Calculated properties

Task: estimate the PBEsol on rescaled r2SCAN geometries result for N bound to the Ta vacancy in AlTa<sub>2</sub>C [No. 194] (nitrogen with 3 Al and 1 Ta in its coordination shell) (remark: not checked against measurements; a site further from the vacancy may bind it more).
Answer: binding energy of interstitial N to the vacancy (positive if they attract, without zero-point energy) -0.75 eV and binding energy of interstitial N to the vacancy (positive if they attract, with zero-point energy from r2SCAN) -0.75 eV

Q: What does r²SCAN give for N bound to the V vacancy in vanadium aluminium carbide [No. 194] (nitrogen with 3 Al and 2 V in its coordination shell) (remark: not checked against measurements)?
A: The binding energy of interstitial N to the vacancy (positive if they attract, without zero-point energy) is 0.12 eV and the binding energy of interstitial N to the vacancy (positive if they attract, with zero-point energy) is 0.12 eV.

Q: What does r2SCAN+rVV10 on rescaled r2SCAN geometries give for N bound to the Mo vacancy in molybdenum monophosphide [No. 187] (nitrogen with 3 P and 1 Mo in its coordination shell) (remark: not checked against measurements)?
A: The binding energy of interstitial N to the vacancy (positive if they attract, without zero-point energy) is 0.99 eV and the binding energy of interstitial N to the vacancy (positive if they attract, with zero-point energy from r2SCAN) is 1.02 eV.